First-principles data

baddeleyite (ZrO2), Sc–Nb defect pair (Sc_Zr–Nb_Zr), charge-state-specific ground-state geometry | HSE (remark: not checked against measurements) | E(0/-1) - E_VBM: 4.06 eV | linear pressure coefficient of ε(0/-1) − E_VBM: 14 meV/GPa | pressure coefficient of the energy separation from the (0/-1) level up to the CBM: -17 meV/GPa
cubic ZnSe, Ti on the Zn site (Ti_Zn), charge-state-specific ground-state geometry | DD-r²SCAN (remark: not checked against measurements) | E(+2/+1) - E_VBM: 0.45 eV | linear pressure coefficient of ε(+2/+1) − E_VBM: -29 meV/GPa | pressure coefficient of the energy separation from the (+2/+1) level up to the CBM: 99 meV/GPa